Simulation summary

- BeBr2 [Ibam]: PBE+D3(BJ) theoretical widest gap near the Fermi level 5.340 eV, theoretical gap between filled and empty levels 5.340 eV
- tetragonal NaLiAsPN4 [No. 82], neutral interstitial O (O_i), 32-atom cell, chemical potentials of the pure elements: SevenNet-0 (machine-learned potential) formation energy 0.75 eV
- orthorhombic Cd4SeS2Te [No. 25]: Stillinger-Weber (force field) volume 27.6 Å³/atom
- (11-20) rhombohedral PbCdTe2 surface [No. 166], 6.7 Å thick film: DFT-PBEsol surface energy 0.44 J/m2
- cubic FeGa [No. 221], Si-on-Ga substitution (Si_Ga), on 1 of 16 sublattice sites: DFT-r2SCAN substitution energy -0.32 eV
- orthorhombic MoCr3B4 [No. 38], neutral Cr vacancy (V_Cr) (site 1 of 2), 24-atom supercell: DFT-PBEsol density of states within about 0.4 eV of the Fermi level 0.573 states/eV per atom
- monoclinic In6SbAs4P [No. 8]: MACE-MPA-0+D3(BJ) (machine-learned potential) longitudinal speed of sound in a polycrystal 3.982 km/s, transverse speed of sound in a polycrystal 1.998 km/s, elastic Debye temperature 217.1 K
- tetragonal ordered Ga0.5Al0.5Sb [No. 115]: DFT (LDA) volume 28.5 Å³/atom
- Sc2Ge2Se5 [P-3m1]: DFT (LDA) theoretical band gap 0.71 eV
- tetragonal SnSe2 [No. 141], Al-on-Sn substitution (Al_Sn), on 1 of 8 sublattice sites: DFT-PBE substitution energy -0.37 eV
- (11-20) rhombohedral ordered HgSe0.5Te0.5 surface [No. 160], 9.0 Å thick film: DFT-PBE theoretical smallest direct gap 0.635 eV
- monoclinic Sb4SSe2Te3 [No. 8], isolated sheet, N = 2 layers: r2SCAN+D3(BJ) cleavage energy 0.31 J/m2